tetragonal Y₃HfRu₄ (space group P4/mmm) by r2SCAN meta-GGA => G 61.0 GPa, Young's modulus E 159 GPa, Poisson ratio 0.31, D_calc 9.40 g/cc, bulk modulus 137 GPa, A^U 0.44
monoclinic C₁₄H₉ClN₂ (space group P2₁) by r2SCAN+rVV10 => G 6.2 GPa, Young's modulus E 16.1 GPa, Poisson ratio 0.30, D_calc 1.53 g/cc, bulk modulus 13.6 GPa, A^U 4.5